First-principles data

DFT-PBEsol gives Cs2MgCdAg2S4 (space group C222) (on the lattice of Cs2MgZnAg2S4) a median of the energy distribution of optical transitions of 5.585 eV.
DFT-PBEsol gives Mg$_{3}$Zn$_{3}$Se$_{5}$Te (space group No. 156) (fixed Cd$_{3}$Zn$_{3}$Se$_{5}$Te cell) a median of the energy distribution of optical transitions of 5.116 eV.